First-principles data

With r2SCAN meta-GGA, we obtain for Sn incorporated on the Bi sublattice (SnBi) in Y4Bi3 (#220) (1 in 12) a DOS near EF (about ±0.4 eV) of 0.923 states/eV per atom.

Calculations on Ge incorporated on the Ga sublattice (GeGa) (site 1 of 5) in Ba2CuGa7 (#35) (1 in 21) with BEEF-vdW (remark: doubtful) yield a DOS near EF (about ±0.4 eV) of 0.342 states/eV per atom.

Calculations on a neutral Al-on-Co antisite defect (AlCo) in Sc2CoAl3 (#194) (36-atom cell) with r2SCAN meta-GGA yield a DOS near EF (about ±0.4 eV) of 0.645 states/eV per atom.

Calculations on As substituting for Ge in a sheet of GeSbTe3 (25% As) with AM05 (remark: doubtful) yield a DOS near EF (about ±0.4 eV) of 0.473 states/eV per atom.